Relaxed structures from a DFT study of these cases:
- a regular Si-Si bond with added H and F near the interface of SiO2 on Si(001) (model 3)
- a regular Si-Si bond near the interface of SiO2 on Si(001) (model 3)

They can include metastable forms and reference structures, such as a clean host or a free molecule. Learned potentials proposed many of the starting structures, and made any amorphous part.

A periodic cell (FH7O69Si133), relaxed in r2SCAN:
210
Lattice="10.8886 0 0 0 10.8886 0 0.5359 0.1607 30.0152" pbc="T T T"
O 8.322 2.696 0.241
O 2.806 8.184 0.15
Si 1.65 7.098 0.606
Si 3.922 9.309 0.618
Si 1.275 1.276 0.735
Si 4.386 4.099 0.658
Si 7.439 7.361 0.736
Si 9.122 9.084 0.713
Si 7.243 1.567 0.776
Si 9.438 3.766 0.82
Si 2.799 5.399 1.843
Si 8.312 5.503 1.936
Si 0.069 8.193 1.949
Si 5.568 8.189 1.914
Si 2.823 0.016 1.964
Si 5.666 2.754 2.059
Si 8.286 10.822 2.072
Si 0.042 2.619 2.176
Si 4.212 6.743 3.234
Si 4.221 1.357 3.317
Si 1.481 4.074 3.318
Si 9.7 6.763 3.35
Si 1.443 9.541 3.322
Si 6.984 4.144 3.375
Si 6.829 9.537 3.383
Si 9.625 1.238 3.486
Si 2.834 8.118 4.602
Si 2.842 2.704 4.669
Si 8.28 2.699 4.723
Si 0.14 5.404 4.718
Si 5.542 5.436 4.68
Si 8.255 8.125 4.658
Si 5.516 10.889 4.743
Si 0.128 10.811 4.782
Si 4.202 4.058 6.032
Si 1.504 6.78 6.033
Si 6.903 6.771 6.044
Si 4.154 9.471 6.029
Si 1.486 1.332 6.053
Si 6.905 1.35 6.073
Si 9.662 4.027 6.065
Si 9.613 9.45 6.059
Si 5.543 2.703 7.405
Si 11.003 2.657 7.422
Si 2.846 5.408 7.395
Si 8.261 5.378 7.383
Si 5.526 8.121 7.394
Si 10.988 8.1 7.389
Si 2.808 10.829 7.396
Si 8.27 10.838 7.399
Si 4.181 1.317 8.713
Si 1.49 4.025 8.735
Si 9.628 6.727 8.723
Si 6.898 9.471 8.736
Si 9.637 1.281 8.78
Si 6.92 4.024 8.78
Si 4.184 6.76 8.787
Si 1.434 9.472 8.755
Si 5.524 10.846 10.046
Si 8.26 2.62 10.136
Si 2.84 2.657 10.09
Si 5.567 5.392 10.129
Si 10.985 5.359 10.054
Si 2.772 8.114 10.123
Si 8.26 8.08 10.067
Si 10.985 10.805 10.155
Si 9.674 3.992 11.426
Si 4.153 9.532 11.404
Si 6.859 1.238 11.47
Si 1.504 1.296 11.467
Si 4.204 4.004 11.454
Si 1.393 6.706 11.451
Si 6.937 6.748 11.487
Si 9.592 9.399 11.464
Si 5.507 8.182 12.713
Si 5.53 2.623 12.834
Si 11.042 2.659 12.795
Si 8.329 5.323 12.795
Si 2.809 5.367 12.754
Si 8.172 10.695 12.804
Si 10.882 7.995 12.85
Si 2.861 10.857 12.862
Si 9.581 1.248 13.968
Si 4.162 6.804 14.005
Si 1.46 9.378 14.04
Si 6.946 3.971 14.119
Si 1.529 4.024 14.179
Si 4.221 1.328 14.312
Si 9.553 6.623 14.338
Si 6.802 9.368 14.268
Si 5.821 5.702 15.225
Si 10.76 10.569 15.202
Si 8.362 2.592 15.43
Si 7.532 7.386 15.445
Si 2.817 8.104 15.452
Si 3.064 2.929 15.65
Si 11.089 5.327 15.62
H 9.763 9.547 15.628
Si 5.588 10.853 15.685
O 0.585 0.409 16.463
Si 10.079 3.531 16.721
Si 4.34 4.66 16.746
Si 3.98 9.575 16.845
Si 7.289 1.156 16.932
Si 1.823 6.535 16.89
O 2.256 2.327 16.979
Si 0.721 1.821 17.235
O 3.103 5.59 17.307
H 3.001 10.498 17.481
O 8.389 10.92 17.458
Si 7.278 7.715 17.742
O 5.129 4.089 18.045
H 9.598 3.901 18.068
O 10.189 8.907 18.106
O 6.87 2.115 18.198
Si 8.657 9.479 18.164
O 1.242 7.154 18.292
Si 5.306 8.687 18.522
O 0.415 1.412 18.754
Si 6.386 3.512 18.876
O 7.574 4.634 18.947
Si 10.783 7.672 19.016
O 9.744 6.407 19.082
Si 8.137 6.136 19.299
O 5.746 10.053 19.348
O 4.694 7.648 19.636
F 8.459 9.712 19.729
Si 10.963 1.328 20.312
O 5.864 3.192 20.361
O 11.079 8.253 20.5
O 9.366 1.213 20.622
O 0.655 2.684 20.931
O 7.906 6.372 20.894
Si 5.628 10.508 20.906
O 0.757 10.853 20.886
O 4.666 0.904 21.015
O 3.294 3.104 21.037
Si 4.754 2.489 21.306
Si 4.582 7.74 21.254
Si 11.009 9.51 21.535
O 7.062 10.915 21.508
O 1.606 5.037 21.556
O 3.069 7.332 21.641
Si 1.846 3.422 21.707
O 4.958 9.257 21.703
Si 8.627 0.305 21.762
O 5.588 6.711 21.981
O 9.487 9.836 21.997
Si 7.087 6.191 22.279
Si 2.38 6.125 22.462
O 5.252 2.728 22.828
O 7.097 4.64 22.764
O 0.94 9.144 22.871
O 8.702 1.149 23.131
O 1.728 2.854 23.208
O 3.557 5.294 23.199
O 7.704 7.093 23.47
O 1.424 6.701 23.621
Si 6.265 3.621 23.718
H 2.216 3.265 23.929
Si 0.731 8.087 24.07
O 10.072 7.776 24.309
Si 8.066 1.278 24.594
O 7.182 2.636 24.61
Si 3.964 5.181 24.747
O 5.425 4.512 24.778
Si 8.628 7.291 24.78
O 7.174 10.844 24.951
O 2.82 4.206 25.37
O 3.994 6.634 25.431
O 1.368 8.66 25.42
O 9.297 1.437 25.627
O 8.734 5.866 25.563
O 5.49 8.823 25.747
O 8.036 8.445 25.757
H 2.851 10.663 25.887
Si 6.911 9.592 25.957
O 0.755 2.706 26.166
Si 4.564 7.711 26.496
Si 2.189 9.515 26.515
Si 2.029 3.58 26.634
Si 10.165 2.264 26.698
O 9.375 3.646 27.022
Si 8.958 5.215 27.028
O 3.313 8.507 27.145
O 3.078 2.617 27.391
O 5.236 4.173 27.462
O 6.931 10.213 27.454
O 1.603 4.818 27.566
O 5.405 6.858 27.598
O 1.162 10.053 27.642
O 5.349 1.459 27.743
O 7.576 5.343 27.846
O 10.149 6.065 27.756
O 10.382 1.247 27.95
Si 4.537 2.822 28.045
Si 6.001 5.448 28.138
Si 6.128 0.25 28.503
Si 0.565 5.539 28.567
Si 11.015 10.798 28.629
O 9.898 9.737 29.153
O 1.374 6.734 29.288
H 7.685 7.289 29.319
O 5.074 10.2 29.3
O 7.185 0.948 29.491
O 4.394 3.092 29.636
O 10.931 4.431 29.613
H 2.316 2.315 29.693
O 5.759 5.342 29.744
O 0.867 0.32 30.003

A periodic cell (FH7O69Si133), relaxed in r2SCAN:
210
Lattice="10.8886 0 0 0 10.8886 0 0.5359 0.1607 30.0152" pbc="T T T"
O 2.82 8.209 0.141
O 8.325 2.721 0.237
Si 4.41 4.111 0.627
Si 1.664 7.117 0.592
Si 3.941 9.329 0.615
Si 1.295 1.304 0.702
Si 9.153 9.106 0.745
Si 7.26 1.573 0.762
Si 9.434 3.794 0.83
Si 7.461 7.393 0.763
Si 2.828 5.425 1.831
Si 5.587 8.23 1.933
Si 2.846 0.057 1.954
Si 5.691 2.785 2.05
Si 8.331 5.538 1.966
Si 0.106 8.223 1.966
Si 8.316 10.862 2.086
Si 0.056 2.641 2.161
Si 4.23 6.783 3.246
Si 4.24 1.406 3.321
Si 1.499 4.11 3.311
Si 1.473 9.593 3.332
Si 6.994 4.184 3.392
Si 9.727 6.811 3.372
Si 6.854 9.588 3.399
Si 9.643 1.293 3.503
Si 2.869 8.18 4.622
Si 2.871 2.766 4.68
Si 8.31 2.764 4.748
Si 0.179 5.459 4.73
Si 5.57 5.496 4.707
Si 8.296 8.195 4.683
Si 5.55 0.066 4.757
Si 0.165 10.881 4.794
Si 1.518 1.405 6.077
Si 6.934 1.421 6.1
Si 4.224 4.126 6.061
Si 9.696 4.104 6.09
Si 1.537 6.848 6.054
Si 6.942 6.85 6.068
Si 4.192 9.543 6.053
Si 9.654 9.537 6.088
Si 8.315 0.044 7.437
Si 5.582 2.785 7.437
Si 2.883 5.493 7.434
Si 8.312 5.475 7.416
Si 0.153 8.197 7.414
Si 5.579 8.213 7.427
Si 2.856 10.917 7.424
Si 0.158 2.748 7.452
Si 4.217 1.411 8.759
Si 9.674 1.398 8.823
Si 1.521 4.121 8.786
Si 6.957 4.129 8.802
Si 4.241 6.849 8.818
Si 9.677 6.849 8.756
Si 1.501 9.559 8.795
Si 6.941 9.579 8.785
Si 5.578 0.079 10.11
Si 2.896 2.772 10.144
Si 11.044 5.505 10.097
Si 8.299 8.184 10.119
Si 8.306 2.774 10.181
Si 5.614 5.487 10.177
Si 2.874 8.222 10.175
Si 11.042 10.912 10.169
Si 1.551 1.401 11.492
Si 6.883 1.423 11.521
Si 4.258 4.122 11.539
Si 9.68 4.207 11.475
Si 1.517 6.806 11.502
Si 6.97 6.846 11.549
Si 9.646 9.528 11.479
Si 4.265 9.62 11.499
Si 11.098 2.864 12.73
Si 10.987 8.123 12.82
Si 8.228 10.878 12.782
Si 2.94 0.083 12.893
Si 2.927 5.499 12.894
Si 8.328 5.495 12.946
Si 5.613 8.257 12.859
Si 5.58 2.796 12.979
Si 9.582 1.536 13.852
Si 1.53 9.485 14.033
Si 1.574 4.095 14.211
Si 4.263 6.944 14.249
Si 9.693 6.832 14.35
Si 6.967 9.537 14.299
Si 4.251 1.424 14.397
Si 6.957 4.172 14.366
Si 10.9 10.932 14.947
H 9.754 10.091 15.4
Si 8.379 2.656 15.521
Si 11.095 5.393 15.587
Si 2.763 8.217 15.579
Si 3.013 2.963 15.746
Si 5.713 5.744 15.686
Si 8.3 8.169 15.746
Si 5.623 10.878 15.698
O 0.83 0.863 16.077
Si 10.078 3.655 16.77
Si 4.132 4.635 16.9
Si 4.04 9.616 16.926
Si 7.328 1.079 16.952
Si 1.69 6.593 16.951
Si 0.736 1.982 17.232
O 2.28 2.509 17.189
Si 6.931 7.031 17.299
Si 9.307 9.495 17.349
F 10.894 9.744 17.3
O 2.931 5.631 17.473
O 8.448 10.879 17.526
H 3.182 10.577 17.678
O 4.936 3.948 18.145
H 9.614 4.02 18.113
O 6.713 1.93 18.206
O 0.849 7.213 18.215
Si 5.391 8.455 18.417
O 11.191 1.267 18.608
O 9.359 8.6 18.727
Si 6.215 3.309 18.893
O 7.467 4.335 18.973
Si 7.946 5.873 19.198
O 9.573 6.076 19.171
Si 10.446 7.447 19.169
O 5.991 9.727 19.294
O 4.733 7.435 19.538
Si 10.873 1.123 20.174
O 5.734 3.009 20.387
O 9.274 1.014 20.489
O 11.012 7.93 20.608
O 7.606 6.277 20.745
O 0.645 10.611 20.692
O 4.633 0.671 20.818
Si 5.624 10.288 20.779
O 0.574 2.44 20.871
O 3.173 2.811 21.092
Si 4.496 7.564 21.143
Si 4.653 2.223 21.282
O 1.523 4.836 21.465
O 2.966 7.146 21.455
Si 10.914 9.316 21.454
O 7.006 10.753 21.455
O 4.858 9.091 21.566
Si 8.569 0.137 21.668
Si 1.719 3.22 21.683
O 9.345 9.608 21.754
O 5.428 6.583 22.017
Si 6.933 6.04 22.2
Si 2.277 5.975 22.335
O 6.943 4.473 22.632
O 5.186 2.429 22.801
O 0.814 9.118 22.847
O 8.742 0.934 23.056
O 3.441 5.171 23.123
O 1.515 2.757 23.213
O 7.629 6.897 23.387
O 1.324 6.62 23.463
Si 6.177 3.425 23.614
H 1.979 3.216 23.922
Si 0.636 7.984 23.986
O 9.972 7.673 24.196
Si 8.103 1.174 24.512
O 7.199 2.515 24.469
O 5.319 4.303 24.671
Si 3.914 5.087 24.654
Si 8.546 7.16 24.694
O 7.213 10.759 24.928
O 2.739 4.206 25.348
O 4.067 6.554 25.302
O 1.267 8.492 25.368
O 9.337 1.417 25.529
O 8.707 5.76 25.51
O 7.952 8.312 25.678
O 5.441 8.816 25.726
H 2.769 10.5 25.752
Si 6.897 9.519 25.929
O 0.762 2.686 26.201
Si 4.547 7.638 26.41
Si 2.115 9.374 26.427
Si 10.158 2.218 26.66
Si 2.046 3.554 26.651
O 9.345 3.583 27.006
Si 8.975 5.165 26.992
O 3.246 8.366 27.046
O 3.141 2.594 27.345
O 5.316 4.136 27.42
O 6.952 10.152 27.429
O 5.406 6.815 27.521
O 1.668 4.769 27.636
O 1.125 9.961 27.568
O 5.406 1.433 27.723
O 10.207 6.012 27.654
O 7.622 5.364 27.848
O 10.35 1.172 27.889
Si 4.596 2.801 28.012
Si 6.035 5.435 28.099
Si 6.175 0.217 28.483
Si 0.587 5.537 28.554
Si 11.038 10.758 28.581
O 9.934 9.727 29.18
O 1.367 6.753 29.281
H 7.714 7.317 29.344
O 5.106 10.19 29.286
O 7.229 0.918 29.48
O 4.444 3.092 29.601
O 10.901 4.473 29.614
H 2.343 2.399 29.711
O 5.767 5.358 29.703
O 0.962 0.34 29.895

A periodic cell (FH7O69Si133, charge +1, net moment 1 μB), relaxed in r2SCAN:
210
Lattice="10.8886 0 0 0 10.8886 0 0.5359 0.1607 30.0152" pbc="T T T"
O 2.814 8.209 0.142
O 8.33 2.717 0.251
Si 4.421 4.111 0.629
Si 1.653 7.12 0.576
Si 3.938 9.332 0.595
Si 1.287 1.319 0.696
Si 7.46 7.391 0.744
Si 9.148 9.114 0.722
Si 7.26 1.575 0.768
Si 9.44 3.798 0.817
Si 2.827 5.426 1.829
Si 2.838 0.057 1.945
Si 5.587 8.226 1.922
Si 8.328 5.54 1.962
Si 0.098 8.228 1.962
Si 5.692 2.783 2.067
Si 8.32 10.856 2.094
Si 0.064 2.652 2.167
Si 4.231 6.779 3.232
Si 4.238 1.394 3.312
Si 1.504 4.113 3.309
Si 1.474 9.588 3.32
Si 6.999 4.182 3.388
Si 9.726 6.807 3.363
Si 6.853 9.578 3.391
Si 9.65 1.292 3.494
Si 2.869 8.171 4.622
Si 2.871 2.754 4.68
Si 0.178 5.454 4.73
Si 5.569 5.492 4.708
Si 8.293 8.184 4.685
Si 5.546 0.054 4.755
Si 8.311 2.757 4.754
Si 0.166 10.868 4.798
Si 1.538 6.834 6.048
Si 4.193 9.528 6.046
Si 1.522 1.392 6.073
Si 6.935 1.405 6.091
Si 4.228 4.11 6.051
Si 9.7 4.092 6.086
Si 6.942 6.835 6.065
Si 9.655 9.518 6.084
Si 5.582 2.766 7.439
Si 2.883 5.472 7.432
Si 8.312 5.457 7.42
Si 0.152 8.168 7.423
Si 5.574 8.196 7.43
Si 2.858 10.896 7.429
Si 8.314 10.917 7.438
Si 0.16 2.731 7.457
Si 4.226 1.382 8.757
Si 9.678 1.375 8.819
Si 1.526 4.101 8.785
Si 6.96 4.107 8.796
Si 4.237 6.824 8.809
Si 9.679 6.813 8.766
Si 1.496 9.536 8.788
Si 6.947 9.554 8.776
Si 2.893 2.737 10.14
Si 11.042 5.463 10.124
Si 8.303 8.164 10.121
Si 5.59 10.935 10.117
Si 8.311 2.749 10.181
Si 5.618 5.468 10.173
Si 2.858 8.188 10.169
Si 11.034 10.878 10.175
Si 1.55 1.359 11.485
Si 6.913 1.388 11.518
Si 4.259 4.091 11.508
Si 9.686 4.146 11.503
Si 1.494 6.795 11.513
Si 6.982 6.825 11.54
Si 9.642 9.497 11.498
Si 4.263 9.571 11.471
Si 11.081 2.764 12.777
Si 5.609 8.226 12.847
Si 8.242 10.846 12.825
Si 5.602 2.773 12.935
Si 2.913 5.459 12.856
Si 8.354 5.489 12.943
Si 10.971 8.112 12.873
Si 2.946 10.921 12.864
Si 9.628 1.415 13.987
Si 1.555 9.47 14.06
Si 1.562 4.065 14.174
Si 4.263 6.875 14.191
Si 4.279 1.377 14.308
Si 6.98 4.149 14.305
Si 6.923 9.52 14.307
Si 9.662 6.82 14.418
Si 10.836 10.707 15.144
H 9.821 9.648 15.393
Si 8.366 2.666 15.512
Si 2.78 8.125 15.526
Si 2.992 2.842 15.629
Si 11.095 5.336 15.598
Si 5.683 5.649 15.607
Si 5.592 10.882 15.704
Si 8.151 8.129 15.792
O 0.397 0.368 16.599
Si 10.096 3.58 16.776
Si 4.173 4.458 16.805
Si 3.94 9.62 16.85
Si 7.302 1.136 16.946
O 2.202 2.167 16.913
Si 1.787 6.461 16.918
Si 0.664 1.807 17.286
Si 6.713 7.001 17.267
O 3.001 5.464 17.371
O 8.483 10.972 17.431
H 3.007 10.57 17.51
Si 8.852 9.397 17.6
O 4.997 3.862 18.071
H 9.679 3.997 18.128
O 10.336 8.929 18.075
O 6.802 1.953 18.261
O 1.142 6.978 18.316
Si 5.203 8.496 18.403
O 0.48 1.534 18.843
Si 6.281 3.347 18.902
O 7.505 4.422 18.94
O 9.496 6.452 18.854
F 8.05 8.969 18.939
Si 10.679 7.58 18.955
Si 7.93 6.002 19.115
O 5.679 9.843 19.231
O 4.606 7.474 19.541
Si 10.899 1.199 20.33
O 5.746 3.075 20.384
O 9.281 1.029 20.487
O 10.994 8.025 20.472
O 7.715 6.325 20.705
Si 5.537 10.336 20.772
O 0.664 10.661 20.761
O 4.607 0.751 20.919
O 3.164 2.893 21.08
O 0.511 2.445 21.197
Si 4.468 7.593 21.161
Si 4.651 2.32 21.301
O 6.996 10.72 21.328
Si 10.909 9.332 21.429
O 2.959 7.157 21.538
Si 8.539 0.123 21.624
O 1.503 4.844 21.632
O 4.828 9.119 21.585
O 9.337 9.607 21.725
Si 1.758 3.234 21.829
O 5.482 6.609 21.934
Si 6.996 6.095 22.146
Si 2.302 5.989 22.443
O 7.01 4.535 22.605
O 5.186 2.564 22.814
O 0.806 9.06 22.806
O 8.676 0.907 23.023
O 3.513 5.204 23.179
O 7.665 6.962 23.345
O 1.755 2.727 23.356
Si 6.236 3.514 23.607
O 1.385 6.635 23.6
H 2.28 3.188 24.016
Si 0.655 8.01 24.02
O 9.998 7.684 24.25
O 7.238 2.565 24.445
Si 8.102 1.2 24.491
O 5.433 4.406 24.699
Si 3.995 5.127 24.706
Si 8.546 7.194 24.682
O 7.193 10.814 24.956
O 4.089 6.597 25.349
O 2.855 4.206 25.411
O 1.278 8.619 25.364
O 9.368 1.436 25.476
O 8.667 5.788 25.499
O 7.943 8.349 25.659
O 5.436 8.864 25.774
H 2.828 10.573 25.828
Si 6.9 9.556 25.938
O 0.778 2.72 26.199
Si 4.552 7.681 26.455
Si 2.14 9.44 26.453
Si 10.166 2.24 26.62
Si 2.068 3.567 26.663
O 9.337 3.596 26.97
Si 8.956 5.175 26.966
O 3.239 8.398 27.079
O 3.123 2.588 27.399
O 5.283 4.16 27.441
O 6.981 10.17 27.448
O 1.674 4.793 27.633
O 10.192 6.016 27.64
O 5.405 6.848 27.571
O 1.146 10.005 27.604
O 5.418 1.451 27.726
O 7.612 5.36 27.846
O 10.335 1.196 27.862
Si 4.592 2.807 28.025
Si 6.029 5.451 28.108
Si 6.178 0.228 28.48
Si 0.574 5.547 28.534
Si 11.021 10.796 28.573
O 9.92 9.75 29.168
O 1.343 6.763 29.279
H 7.715 7.307 29.327
O 5.101 10.197 29.276
O 7.217 0.92 29.504
O 4.461 3.081 29.623
O 10.896 4.48 29.603
H 2.35 2.408 29.711
O 5.783 5.357 29.721
O 0.902 0.385 29.916

A periodic cell (FH7O69Si133, charge +2), relaxed in r2SCAN:
210
Lattice="10.8886 0 0 0 10.8886 0 0.5359 0.1607 30.0152" pbc="T T T"
O 2.811 8.213 0.143
O 8.333 2.718 0.252
Si 4.418 4.111 0.612
Si 1.649 7.122 0.558
Si 3.938 9.335 0.581
Si 1.281 1.315 0.677
Si 7.454 7.387 0.728
Si 9.141 9.113 0.703
Si 7.26 1.575 0.752
Si 9.443 3.8 0.805
Si 2.827 5.428 1.825
Si 2.835 0.06 1.938
Si 5.587 8.226 1.916
Si 8.324 5.542 1.957
Si 0.092 8.232 1.956
Si 5.688 2.783 2.06
Si 8.321 10.855 2.089
Si 0.071 2.655 2.16
Si 4.228 6.783 3.22
Si 4.237 1.394 3.302
Si 1.504 4.117 3.301
Si 1.472 9.59 3.305
Si 6.995 4.181 3.376
Si 9.724 6.809 3.354
Si 6.853 9.578 3.381
Si 9.651 1.297 3.479
Si 2.867 8.173 4.621
Si 2.87 2.756 4.678
Si 0.177 5.457 4.728
Si 5.567 5.497 4.704
Si 8.292 8.186 4.685
Si 5.546 0.057 4.752
Si 8.31 2.76 4.751
Si 0.165 10.869 4.794
Si 4.229 4.112 6.043
Si 1.538 6.835 6.042
Si 4.194 9.53 6.039
Si 1.522 1.392 6.065
Si 6.936 1.405 6.084
Si 9.701 4.094 6.08
Si 6.942 6.836 6.059
Si 9.655 9.521 6.078
Si 5.583 2.769 7.44
Si 2.883 5.474 7.433
Si 8.313 5.459 7.421
Si 0.154 8.171 7.425
Si 5.573 8.197 7.431
Si 2.859 10.897 7.431
Si 8.314 10.919 7.44
Si 0.159 2.732 7.458
Si 4.228 1.384 8.753
Si 9.68 1.376 8.816
Si 1.528 4.101 8.781
Si 6.961 4.108 8.793
Si 4.239 6.825 8.806
Si 9.679 6.816 8.763
Si 1.498 9.538 8.787
Si 6.949 9.554 8.773
Si 2.896 2.739 10.146
Si 11.043 5.465 10.128
Si 8.304 8.165 10.127
Si 5.591 10.937 10.121
Si 8.312 2.751 10.187
Si 5.619 5.47 10.18
Si 2.861 8.189 10.176
Si 11.035 10.88 10.182
Si 1.553 1.359 11.485
Si 6.915 1.389 11.518
Si 4.262 4.09 11.511
Si 9.687 4.148 11.503
Si 1.498 6.793 11.513
Si 6.984 6.825 11.543
Si 9.645 9.497 11.5
Si 4.266 9.57 11.472
Si 11.084 2.766 12.785
Si 8.243 10.846 12.833
Si 5.606 2.773 12.945
Si 2.916 5.458 12.865
Si 10.973 8.109 12.882
Si 5.611 8.227 12.86
Si 2.949 10.922 12.873
Si 8.356 5.49 12.953
Si 9.628 1.418 13.988
Si 1.562 9.465 14.061
Si 1.564 4.066 14.18
Si 4.264 6.874 14.198
Si 4.283 1.376 14.312
Si 6.984 4.149 14.313
Si 6.927 9.522 14.315
Si 9.665 6.818 14.426
Si 10.835 10.701 15.141
H 9.822 9.639 15.382
Si 8.371 2.665 15.525
Si 2.781 8.124 15.54
Si 2.996 2.842 15.639
Si 11.097 5.332 15.613
Si 5.685 5.651 15.619
Si 5.595 10.882 15.717
Si 8.153 8.129 15.806
O 0.399 0.364 16.591
Si 10.1 3.576 16.791
Si 4.176 4.457 16.818
O 2.202 2.158 16.912
Si 1.788 6.46 16.934
Si 3.942 9.621 16.857
Si 7.306 1.135 16.961
Si 0.666 1.796 17.293
Si 6.717 6.999 17.277
O 3.002 5.461 17.378
O 8.489 10.97 17.434
H 3.007 10.568 17.519
Si 8.855 9.397 17.617
O 5.004 3.858 18.076
H 9.684 3.993 18.143
O 10.339 8.928 18.084
O 6.806 1.952 18.272
O 1.143 6.979 18.327
Si 5.206 8.497 18.415
O 0.483 1.511 18.844
Si 6.286 3.346 18.916
O 7.51 4.421 18.939
O 9.498 6.452 18.857
F 8.049 8.968 18.949
Si 10.681 7.58 18.971
Si 7.936 5.998 19.126
O 5.676 9.849 19.231
O 4.606 7.472 19.543
Si 10.9 1.194 20.337
O 5.748 3.079 20.394
O 9.282 1.022 20.485
O 10.993 8.026 20.485
O 7.714 6.325 20.709
Si 5.535 10.34 20.777
O 0.668 10.661 20.776
O 4.608 0.756 20.919
O 3.164 2.897 21.078
O 0.508 2.453 21.185
Si 4.464 7.594 21.165
Si 4.648 2.324 21.308
O 6.997 10.717 21.326
Si 10.911 9.333 21.445
O 2.955 7.159 21.536
Si 8.539 0.122 21.627
O 1.5 4.847 21.629
O 4.824 9.121 21.583
O 9.338 9.607 21.736
Si 1.755 3.237 21.825
O 5.48 6.61 21.933
Si 6.992 6.095 22.151
Si 2.301 5.989 22.442
O 7.008 4.535 22.607
O 5.183 2.566 22.821
O 0.807 9.059 22.82
O 8.672 0.917 23.02
O 3.515 5.204 23.172
O 1.749 2.724 23.35
O 7.66 6.966 23.346
Si 6.235 3.515 23.611
O 1.391 6.632 23.606
H 2.287 3.175 24.006
Si 0.655 8.003 24.028
O 9.999 7.671 24.252
Si 8.099 1.202 24.489
O 7.236 2.568 24.452
O 5.433 4.412 24.703
Si 3.994 5.129 24.7
Si 8.544 7.191 24.681
O 7.192 10.813 24.95
O 4.083 6.598 25.348
O 2.856 4.206 25.405
O 1.269 8.607 25.38
O 9.364 1.432 25.477
O 8.655 5.783 25.497
O 7.945 8.347 25.66
O 5.436 8.864 25.767
H 2.82 10.571 25.818
Si 6.901 9.554 25.927
O 0.775 2.719 26.192
Si 4.552 7.683 26.448
Si 2.141 9.438 26.451
Si 10.165 2.24 26.614
Si 2.065 3.566 26.651
O 9.338 3.595 26.974
Si 8.951 5.172 26.961
O 3.245 8.403 27.083
O 3.118 2.587 27.394
O 5.279 4.163 27.44
O 6.981 10.168 27.442
O 1.672 4.79 27.627
O 10.186 6.018 27.636
O 5.408 6.852 27.567
O 1.157 10.007 27.614
O 5.418 1.455 27.722
O 10.338 1.2 27.863
O 7.613 5.355 27.852
Si 4.587 2.808 28.014
Si 6.028 5.454 28.098
Si 6.179 0.229 28.464
Si 0.572 5.549 28.517
Si 11.019 10.796 28.565
O 9.913 9.748 29.155
O 1.342 6.767 29.268
H 7.706 7.301 29.313
O 5.101 10.203 29.27
O 7.217 0.917 29.496
O 4.452 3.079 29.618
O 10.899 4.491 29.603
H 2.339 2.394 29.681
O 5.779 5.361 29.716
O 0.882 0.376 29.927
